DFT results

According to r²SCAN+rVV10, Al5Co2Ta (space group No. 139) has a calculated band gap of 0.00 eV.
At the HSE06 level, CsLi2Sb(100) (space group No. 59) (9.5-Å-thick slab) shows a calculated band gap of 1.62 eV.
According to GGA-PBEsol, the (100) surface of Hf2TaSi2 (space group P4/mbm) (6.8 Å film) has a calculated band gap of 0.00 eV.
At the HSE03 level, CuPS(010) (space group No. 62) (3.5-Å-thick slab) shows a calculated band gap of 1.72 eV.
According to HSE06, trigonal Cl6InNa3(0001) (space group No. 163) (6.2-Å-thick slab) has a calculated band gap of 5.44 eV.
At the HISS level, NiSiTa(10-10) (space group No. 189) (15.9-Å-thick slab) shows a calculated band gap of 0.00 eV.
According to HSE06, the (11-20) surface of SrAl2H2 (space group P-3m1) (6.8 Å film) has a calculated band gap of 0.00 eV.
At the HSE06 level, potassium zirconium fluoride(010) (space group No. 15) (11.4-Å-thick slab) shows a calculated band gap of 7.94 eV.
At the LDA level, the (100) surface of NbRh (space group Pmma) (6.8 Å film) shows a calculated band gap of 0.00 eV. Measurements on bulk NbRh (phase not stated) find a band gap of 0 eV (a metal, no gap).
According to LDA, a (001) thin film of F3Pb (slab thickness of about 9 Å) has a calculated band gap of 2.29 eV.
According to PBEsol+D3(BJ), a nanosheet of tin(IV) selenide (space group No. 166) (1 layer thick) has a calculated band gap of 0.85 eV. When bulk SnSe2 (P-3m1) is measured, the band gap is 1.02 eV.
According to HSE06, FrTe2V(001) (space group No. 15) (5.6-Å-thick slab) has a calculated band gap of 1.31 eV.
At the HISS+SOC level, SeTe2 (space group No. 186) shows a calculated band gap of 0.47 eV.
At the HISS level, AsIrSb(001) (space group No. 14) (5.9-Å-thick slab) shows a calculated band gap of 0.00 eV. Experimentally, bulk AsIrSb (phase not stated) has a band gap of 0.4 eV (ceramic, thermal gap, approximate, from data up to 800 K, resistivity vs temperature).
According to r²SCAN+D3(BJ), Au4HfSc(110) (space group No. 123) (5.0-Å-thick slab) has a calculated band gap of 0.00 eV.
According to LDA, a sheet of TiMoS4 (space group Cm) (1 layer) has a calculated band gap of 0.15 eV.